Crystal; Space group; Method; Remark; net magnetization [μ_B/atom]
LiSc2Cr3O6(CO3)2; P-1; r2SCAN; the magnetic order is undecided; 0.00
Ta₃SiBi₂; No. 2; r2SCAN; -; 0.00
Cu₃ScO₃; No. 20; r2SCAN+rVV10; -; 0.00
Sr3Y2Sb4; R3; r2SCAN; -; 0.00
TlBi₂AsTe₂; No. 164; r2SCAN+rVV10; -; 0.00
MnRh₃Sb₄; No. 14; r2SCAN+rVV10; -; 0.00
CuGa2Si2; P-3m1; r2SCAN; -; 0.00
Sm₂YCuO₅; No. 11; r2SCAN; 4f moments left out; 0.00
Mn₂O₃(OH); No. 6; r2SCAN+U; -; 0.00
SnSiS₃; No. 11; rev-vdW-DF2; -; 0.00
YFe₂OsB₂; No. 166; r2SCAN; -; 0.00
Cu3MoO6; P-1; r2SCAN; the magnetic order is undecided; 0.10
BaFe₂TiO₆; No. 8; r2SCAN+U; the magnetic order is undecided; 0.20
Sc₂Pd₅Bi₃; No. 123; r2SCAN+rVV10; -; 0.00
NaCaAs; No. 129; r2SCAN; -; 0.00
ZrSnGe₂; No. 74; r2SCAN; -; 0.00
RaMn₂N₂; No. 62; r2SCAN; -; 0.00
HfTi₂O₆; No. 70; r2SCAN; -; 0.00
NiCuSi2; P42/nmc; r2SCAN; -; 0.00
Fe₅Be₂Si; No. 140; r2SCAN; -; 1.48
Mg₂PdF₆; No. 162; r2SCAN; -; 0.00
Ni₃GeO₅; No. 166; r2SCAN+U; the magnetic order is undecided; 0.17
manganese(II) metasilicate; No. 148; r2SCAN+U; -; 0.00
BaPd₂Al₂; No. 139; r2SCAN; -; 0.00